Task: estimate the ωB97M-V without VV10//ωB97X-D3(BJ) result for gaseous MoH4 (name: molybdenum tetrahydride).
Answer: dipole moment 0.01 D

Q: What does ωB97M-V without VV10//ωB97X-D3(BJ) give for gaseous TiF(OH)2 (name: fluorodihydroxotitanium)?
A: The dipole moment is 2.96 D.

Task: estimate the scalar-relativistic r²SCAN result for an isolated pair of neutral Li and Pd atoms (lowest electronic state found, positive if the Pd end is positive).
Answer: dipole moment at R = 0.8 Å -2.05 D, dipole moment at R = 0.9 Å -2.75 D, dipole moment at R = 1 Å -3.06 D, dipole moment at R = 1.1 Å -3.06 D, dipole moment at R = 1.2 Å -2.94 D and dipole moment at R = 1.3 Å -2.80 D

Task: estimate the PBE0-D3(BJ) result for gaseous YCp2Me.
Answer: dipole moment 1.77 D, HOMO level -6.01 eV, calculated ε_LUMO − ε_HOMO 4.66 eV, zero-point correction 526.5 kJ/mol, S°(298 K) 478 J/(mol K) and harmonic wavenumber of the most intense infrared absorption 795 cm^-1

Task: estimate the ωB97M-V without VV10//ωB97X-D3(BJ) result for gaseous HfF4(NMe3) (name: tetrafluoro(trimethylamine)hafnium).
Answer: dipole moment 5.83 D

Q: What does scalar-relativistic r²SCAN give for an isolated pair of neutral Si and Mn atoms (lowest electronic state found, positive if the Mn end is positive)?
A: The dipole moment at R = 1.6 Å is 1.54 D, the dipole moment at R = 1.8 Å is 2.17 D and the dipole moment at R = 2 Å is 2.54 D.

Q: What does ωB97X-D3(BJ) give for gaseous RhCp(CO)2?
A: The dipole moment is 2.34 D.

Q: What does scalar-relativistic r²SCAN give for a neutral Al atom interacting with a neutral Mn atom in vacuum (lowest electronic state found, positive when Mn carries the partial positive charge)?
A: The dipole moment at R = 1.6 Å is 0.54 D, the dipole moment at R = 1.8 Å is 0.88 D, the dipole moment at R = 2 Å is 1.19 D and the dipole moment at R = 2.2 Å is 1.50 D.

Q: What does ωB97X-D3(BJ) give for gaseous IrH(CH3O)(acac) (acac: acetylacetonate)?
A: The dipole moment is 5.16 D.

Q: What does ωB97M-V without VV10//ωB97X-D3(BJ) give for gaseous OsI (name: osmium monoiodide)?
A: The dipole moment is 2.95 D.

Q: What does PBE0-D3(BJ) give for gaseous HfCl3(SH)?
A: The dipole moment is 0.62 D, the HOMO level is -8.25 eV, the calculated ε_LUMO − ε_HOMO is 5.99 eV, the zero-point correction is 31.7 kJ/mol, the S°(298 K) is 406 J/(mol K) and the harmonic wavenumber of the most intense infrared absorption is 393 cm^-1.

Q: What does ωB97M-V without VV10//ωB97X-D3(BJ) give for gaseous Ti(vinyl)4 (name: tetravinyltitanium)?
A: The dipole moment is 0.22 D.

Q: What does ωB97M-V without VV10//ωB97X-D3(BJ) give for gaseous CoFCl (name: chlorofluorocobalt)?
A: The dipole moment is 0.03 D.

Q: What does ωB97M-V without VV10//ωB97X-D3(BJ) give for gaseous Au(NH3) (name: amminegold)?
A: The dipole moment is 4.74 D.

Task: estimate the scalar-relativistic r²SCAN result for a neutral Cu atom interacting with a neutral Lu atom in vacuum (lowest electronic state found, positive when Lu carries the partial positive charge).
Answer: dipole moment at R = 1.4 Å 4.26 D, dipole moment at R = 1.5 Å 4.33 D, dipole moment at R = 1.6 Å 2.42 D, dipole moment at R = 1.8 Å 2.52 D, dipole moment at R = 2 Å 0.49 D and dipole moment at R = 2.2 Å 0.67 D

Task: estimate the scalar-relativistic r²SCAN result for an isolated pair of neutral Cl and Os atoms (lowest electronic state found, positive if the Os end is positive).
Answer: dipole moment at R = 1.3 Å 0.22 D, dipole moment at R = 1.4 Å 0.22 D, dipole moment at R = 1.5 Å 0.69 D, dipole moment at R = 1.6 Å 0.70 D, dipole moment at R = 1.8 Å 0.95 D and dipole moment at R = 2 Å 1.54 D